Computed values

DFT-PBEsol predicts that a (110) slab of Ni$_{5}$Pt$_{4}$ (space group C2/m, no. 12) (6.7 Å film) has a density of states within about 0.2 eV of the Fermi energy of 1.593 states/eV per atom, a spin polarization P close to the Fermi level of -67.44 % and a maximum local spin moment of 0.893 μ_B.
SevenNet-l3i5 (machine-learned potential) gives BaGe$_{7}$As$_{12}$ (space group R-3, no. 148) a Hill shear modulus of 11.72 GPa, a Young's modulus E in the Hill approximation of 30.47 GPa, an elastic stiffness coefficient c$_{11}$ of 44.31 GPa, an elastic stiffness coefficient c$_{12}$ of 18.29 GPa, an elastic stiffness coefficient c$_{13}$ of 16.09 GPa and an elastic stiffness coefficient c$_{33}$ of 39.34 GPa.
PET-OMat-S (machine-learned potential) predicts that the (11-20) surface of Sc3HfC2S2 (space group P3m1) (6.8 Å film) has a surface energy γ of 1.7 J/m2.
HISS predicts that MoZrTi$_{2}$Te$_{8}$ (space group P2/m, no. 10) (remark: not the ground state) has a calculated VBM–CBM gap of 0.0 eV.
MS0 predicts that Ni$_{9}$Co$_{3}$Fe$_{2}$Mn$_{2}$ (space group Pmm2, no. 25) has a density of states within about 0.4 eV of the Fermi energy of 0.461 states/eV per atom, a spin polarization P close to the Fermi level of -19.76 % and a maximum local spin moment of 3.556 μ_B.
PET-OMat-S+D3(BJ) (machine-learned potential) gives a neutral Ga vacancy in Ga$_{2}$SrS$_{2}$Se$_{2}$ (space group Cccm, no. 66) (42-atom cell, from the pure elements) a formation enthalpy of 4.0 eV.
r2SCAN+SOC predicts that neutral Zn on the Zr site (site 2 of 3) in Zn$_{6}$Zr$_{5}$Y (space group Immm, no. 71) (24-atom cell, from the pure elements) (remark: doubtful: it includes the strain energy of another functional's geometry) has a formation enthalpy of 1.0 eV.
DFT-r2SCAN gives a neutral Ga interstitial in Sc7Ga3N2 (space group Cmmm) (24-atom cell) a density of states within about 0.4 eV of the Fermi energy of 0.444 states/eV per atom.